Simulation summary

[B3LYP-D4/C-PCM] aqueous cleavage of the P-O bond of PO(OH)2-OPO(OH)2 (a cluster model of phosphosilicate glass) by F⁻, 3 extra explicit H2O, [etchant] = 1 M, associative pathway (remark: this method missed its lab check): free energy difference at 25 °C between the two points that fix the ωB97M-V barrier (upper minus lower) = 101.6 kJ/mol
[B3LYP-D4/C-PCM] Ge–Ge bond-breaking reaction between HF₂⁻ and Ge(GeH₃)(SiH₃)(OH)-GeH₃, a cluster model for SiGe, in water, adduct-free direct pathway, 1 M etchant, 3 added explicit waters (remark: this method missed its lab check; ωB97M-V's barriers for Ge and SiGe are far above those from measured etch rates): free energy difference at 25 °C between the two points that fix the ωB97M-V barrier (upper minus lower) = 160.6 kJ/mol
[B3LYP-D4/C-PCM] Si–N bond cleavage by aqueous OH⁻ in the silicon nitride cluster model Si(NH₂)F₂-N(SiH₃)₂, 3 extra explicit H2O, [etchant] = 1 M, associative pathway (remark: this method missed its lab check; ωB97M-V's Si-N barriers are far below those from measured etch rates): free energy difference at 25 °C between the two points that fix the ωB97M-V barrier (upper minus lower) = 57.5 kJ/mol
[B3LYP-D4/C-PCM] aqueous reaction of the H₂F₃⁻ ion with B(OH)₂-OSi(OH)₃ (a model cluster for borosilicate glass) that breaks the B–O bond, 3 extra explicit H2O, [etchant] = 1 M, associative pathway (remark: this method missed its lab check): free energy difference at 25 °C between the two points that fix the ωB97M-V barrier (upper minus lower) = 29.8 kJ/mol